First-principles data

C18H10Cl2CuN4 (P-1)
functional: r²SCAN+rVV10
distance between the nearest carbon and hydrogen atoms: 1.08 angstrom
distance between the nearest carbon and nitrogen atoms: 1.32 angstrom
minimum C–C interatomic distance: 1.37 angstrom
distance between the nearest copper and nitrogen atoms: 2.01 angstrom
distance between the nearest copper and chlorine atoms: 2.24 angstrom